Computed values

Q: What does GGA-PBEsol give for NiW₂ (No. 140)?
A: The DOS near E_F (about ±0.2 eV) is 1.002 states/eV per atom.

Task: estimate the PBEsol+SOC result for Cu3Au-type SnNi₃ (-1% (001) biaxial strain) (remark: doubtful: the average over energy may be far from the value at the Fermi level itself, and can even change the other way).
Answer: DOS near E_F (about ±0.2 eV) 0.684 states/eV per atom